ZrTiS4 (P21/m) / DFT-PBEsol / calculated density 4.045 g/cm3 / average nearest-neighbor distance ⟨d_NN⟩ 2.466 Å / a 6.404 Å / b-axis length 3.655 Å / unit-cell edge length c 9.869 Å / β (conventional cell) 108.2 deg
CrNbSe2O10 (P4) / DFT-PBEsol / calculated density 4.523 g/cm3 / average nearest-neighbor distance ⟨d_NN⟩ 1.713 Å / a 6.607 Å / unit-cell edge length c 3.892 Å / ⟨d⟩ from the Se site to its 4 NNs 1.708 Å
MoCo3 (Pm-3m) / DFT-PBEsol / calculated density 10.21 g/cm3 / average nearest-neighbor distance ⟨d_NN⟩ 2.503 Å / a 3.540 Å / ⟨d⟩ from the Mo site to its 12 NNs 2.503 Å
La2RuAlO6 (P4/mmm) / DFT-PBE (remark: doubtful) / calculated density 7.068 g/cm3 / a 5.542 Å / ⟨d⟩ from the Ru site to its 6 NNs 1.997 Å
tungsten disilicide (WSi2) (P6/mmm) / DFT (LDA) / calculated density 9.835 g/cm3 / average nearest-neighbor distance ⟨d_NN⟩ 2.499 Å / a 4.276 Å / unit-cell edge length c 2.559 Å / ⟨d⟩ from the Si site to its 8 NNs 2.608 Å; vs experiment: WSi2 (MoSi2 type (C11b), I4/mmm): density = 9.75 g/cm³ (X-ray density)
Cs2PbGeI6 (Fm-3m), (001) in-plane biaxial strain of +3% / DFT-PBEsol / calculated density 4.675 g/cm3 / average nearest-neighbor distance ⟨d_NN⟩ 3.245 Å / shortest bond length from I to its first coordination sphere 2.897 Å / longest center-to-vertex distance in the I coordination polyhedron 3.217 Å / lattice strain Δd/d_0 of the (001) planes -0.711 %
cubic cadmium telluride / DFT-PBE / calculated density 5.499 g/cm3 / average nearest-neighbor distance ⟨d_NN⟩ 2.866 Å / a 6.618 Å / shortest interatomic distance involving Cd 2.866 Å; vs experiment: density = 5.85 g/cm³ (300 K), a = 6.482 Å (zincblende, 298 K)
La2FeAlO6 (R-3) / DFT-PBE / calculated density 6.625 g/cm3 / average nearest-neighbor distance ⟨d_NN⟩ 2.032 Å / a 5.488 Å / unit-cell edge length c 13.17 Å / ⟨d⟩ from the Fe site to its 6 NNs 1.978 Å
HfMo (Pm-3m) / DFT-r2SCAN / calculated density 12.58 g/cm3 / average nearest-neighbor distance ⟨d_NN⟩ 2.866 Å / a 3.309 Å / ⟨d⟩ from the Hf site to its 8 NNs 2.866 Å
TaNbSb2 (C2) / DFT-PBE / calculated density 10.03 g/cm3 / average nearest-neighbor distance ⟨d_NN⟩ 2.802 Å / a 5.283 Å / b-axis length 12.27 Å / unit-cell edge length c 8.347 Å / β (conventional cell) 108.3 deg
Na2ZnTaO4 (P-6m2) / DFT-PBE / calculated density 5.130 g/cm3 / average nearest-neighbor distance ⟨d_NN⟩ 2.041 Å / a 3.545 Å / unit-cell edge length c 10.60 Å / ⟨d⟩ from the Ta site to its 2 NNs 1.915 Å
Ru2Co5Ni (P4/mmm) / DFT-PBEsol / calculated density 10.42 g/cm3 / average nearest-neighbor distance ⟨d_NN⟩ 2.460 Å / a 2.534 Å / unit-cell edge length c 13.79 Å / ⟨d⟩ from the Ru site to its 12 NNs 2.535 Å
In3AlN4 (R3m) / DFT-PBEsol / calculated density 6.244 g/cm3 / average nearest-neighbor distance ⟨d_NN⟩ 2.051 Å / a 3.415 Å / unit-cell edge length c 33.77 Å / ⟨d⟩ from the N site to its 4 NNs 2.100 Å
Na2In2O3Se (Imm2) / DFT-PBE / calculated density 4.884 g/cm3 / average nearest-neighbor distance ⟨d_NN⟩ 2.261 Å / a 4.430 Å / b-axis length 4.508 Å / unit-cell edge length c 13.71 Å / mean first-shell distance ⟨R⟩ for the In site 2.234 Å
Sr2LaTaO6 (P4/mmm) / DFT-PBE / calculated density 5.965 g/cm3 / average nearest-neighbor distance ⟨d_NN⟩ 2.265 Å / a 4.346 Å / unit-cell edge length c 8.715 Å / ⟨d⟩ from the La site to its 6 NNs 2.263 Å
tin(IV) chloride (SnCl4) (P2/c) / PBE+D3(BJ) / calculated density 3.209 g/cm3 / a 6.327 Å / b-axis length 7.238 Å / unit-cell edge length c 6.206 Å / β (conventional cell) 108.4 deg / ⟨d⟩ from the Sn site to its 6 NNs 2.492 Å
MgPbSSe (P3m1) / DFT-PBEsol / calculated density 4.727 g/cm3 / average nearest-neighbor distance ⟨d_NN⟩ 2.574 Å / a 4.275 Å / unit-cell edge length c 7.605 Å / ⟨d⟩ from the Pb site to its 4 NNs 2.851 Å
MgCdGe2O6 (Pmn21) / DFT-PBEsol / calculated density 6.362 g/cm3 / average nearest-neighbor distance ⟨d_NN⟩ 1.954 Å / a 7.363 Å / b-axis length 5.241 Å / unit-cell edge length c 5.112 Å / ⟨d⟩ from the Ge site to its 6 NNs 1.921 Å
Ta3Mo5Si8 (Pmm2) / DFT-PBE / calculated density 8.434 g/cm3 / average nearest-neighbor distance ⟨d_NN⟩ 2.556 Å / a 3.052 Å / b-axis length 7.470 Å / unit-cell edge length c 10.77 Å / ⟨d⟩ from the Mo site to its 12 NNs 2.808 Å
hcp iridium / DFT-PBEsol / calculated density 22.56 g/cm3 / average nearest-neighbor distance ⟨d_NN⟩ 2.707 Å / a 2.722 Å / unit-cell edge length c 4.408 Å / ⟨d⟩ from the Ir site to its 12 NNs 2.715 Å; vs experiment: Ir (fcc, Fm-3m): density = 22.65 g/cm³ (0 K)
fluorite-type nickel disilicide / DFT-PBE / calculated density 4.731 g/cm3 / average nearest-neighbor distance ⟨d_NN⟩ 2.357 Å / a 5.443 Å / ⟨d⟩ from the Ni site to its 8 NNs 2.357 Å; vs experiment: density = 4.83 g/cm³, a = 5.407 Å (bulk)
Mn3Zn2Tl (P4/mmm) / DFT-PBE / calculated density 8.727 g/cm3 / average nearest-neighbor distance ⟨d_NN⟩ 2.693 Å / a 3.127 Å / unit-cell edge length c 9.731 Å / ⟨d⟩ from the Tl site to its 12 NNs 3.020 Å
CuRu (Pm-3m) / DFT-PBE / calculated density 10.55 g/cm3 / average nearest-neighbor distance ⟨d_NN⟩ 2.562 Å / a 2.959 Å / ⟨d⟩ from the Cu site to its 8 NNs 2.562 Å
Co2SSe (P-4m2) / DFT-PBE / calculated density 5.745 g/cm3 / average nearest-neighbor distance ⟨d_NN⟩ 2.160 Å / a 3.725 Å / unit-cell edge length c 4.769 Å / ⟨d⟩ from the Co site to its 4 NNs 2.219 Å